First-principles data

Task: estimate the PBEsol result for MoSi2-type Ti2Zn (001) (5.4 Å film).
Answer: mean distance to the nearest neighbour 2.688 Å, distance between the film's outermost nuclei 3.367 Å and shortest distance between two atoms 2.688 Å

Q: What does PBEsol give for CoNiGe2 (010) (Pmc2_1) (5.9 Å film)?
A: The surface energy is 2.13 J/m2.

Task: estimate the PET-OMat-S (machine-learned potential) result for ScGaAlN3 (P3m1).
Answer: formation energy -1.03 eV/atom

Task: estimate the PBE+D3 result for a neutral As monovacancy (site 1 of 3) in Al4As3Bi (P3m1) (32-atom cell, from the pure elements) (remark: doubtful: it includes the strain energy of another functional's geometry).
Answer: formation energy 3.50 eV

Q: What does PBEsol give for a (010) film of TaWMo (about 14 Å thick (on the ordered crystal's own axes), with Re for the outermost Mo)?
A: The density of states within about 0.2 eV of the Fermi level is 0.587 states/eV per atom.

Task: estimate the PBE result for ScInO3 (0001) (R-3) (4.8 Å film).
Answer: electron affinity 3.27 eV

Q: What does PET-OMAD-S (machine-learned potential) give for Pb7S6Se (C2/m)?
A: The lowest optical phonon at the zone centre (negative if imaginary) is 35.97 cm⁻¹.

Task: estimate the r²SCAN result for In2GaAl3As6 (C2/m).
Answer: density of states within about 0.4 eV of the Fermi level 0.317 states/eV per atom

Task: estimate the PBE result for Ga7As4Sb3 (R3).
Answer: bulk modulus 52 GPa

Task: estimate the PBE result for TiCr2Si6 (001) (C222) (12.7 Å film) (remark: doubtful).
Answer: density of states within about 0.2 eV of the Fermi level 0.606 states/eV per atom

Q: What does AM05 give for Co3NiGeSi3 (Amm2)?
A: The net magnetic moment is 0.10 μB/atom.

Task: estimate the WC result for a 2D form of ZrSeTe (P3m1) (5 layers).
Answer: density of states within about 0.2 eV of the Fermi level 0.261 states/eV per atom

Task: estimate the LDA result for CuGaS2 (P3m1) (remark: doubtful: it includes the strain energy of another functional's geometry).
Answer: formation energy -0.59 eV/atom

Q: What does HSE06 give for ordered AlP0.4As0.4Sb0.2 (010) (Imm2) (4.0 Å film)?
A: The calculated smallest direct gap is 2.074 eV.

Q: What does MS2 give for ordered Ta0.5Nb1.5VN3 (P-62m)?
A: The calculated band gap is 0.00 eV.

Q: What does LDA give for ordered Ta0.5Nb0.5C (11-20) (R-3m) (6.3 Å film)?
A: The density of states within about 0.2 eV of the Fermi level is 0.416 states/eV per atom.